With r2SCAN, we obtain for Dy4CrGa12 in Im-3m a net moment of the non-4f electrons of 3.13 μB per formula unit, a magnetic polarization J with 4f moments omitted of 0.12 T and a Fermi-level spin polarization in percent (4f moments excluded) of -11. With r2SCAN+U, we obtain for Pr2NiO4 in I4/mmm a net moment of the non-4f electrons of 0.00 μB per formula unit. With r2SCAN, we obtain for Nd6IrO12 in R-3 a net moment of the non-4f electrons of 0.00 μB per formula unit. With r2SCAN+U, we obtain for BaTbMn2O6 in Cmmm (remark: 4f levels left out) a net moment of the non-4f electrons of 7 μB per formula unit, a magnetic polarization J with 4f moments omitted of 0.70 T and a Fermi-level spin polarization in percent (4f moments excluded) of 100.